Computed values

Compound	Space group	Functional	Energy of formation [eV/atom]
Al2 Ba2 Ca1 Pt7	R-3m, no. 166	DFT-r2SCAN	-1.00
MnV4S8	F-43m	DFT-r2SCAN	-1.15